Calculated properties

## Mn at the Σ9 (114)[1-10] symmetric tilt grain boundary in fcc Cu, most stable site, one solute atom per 1.08 nm²
r2SCAN results
distance between the manganese solute and its closest copper neighbor: 2.57 Å
Mn solute charge from Bader analysis: 0.75 e
m_Hirshfeld of the Mn solute: 4.05 μ_B
manganese solute atomic volume from Voronoi analysis: 13.1 Å3